a single Ni adatom at a close-packed step of Rh(100); transition-state theory on RPBE with PBEsol's prefactor (remark: the same calculation in r2SCAN+rVV10 missed its lab check on barriers); rate per path of descending the step by a hop (25 °C): 0.00027 s⁻¹; rate per path of descending the step by a hop (100 °C): 0.48 s⁻¹; rate per path of descending the step by a hop (250 °C): 2400 s⁻¹; rate per path of descending the step by a hop (400 °C): 270000 s⁻¹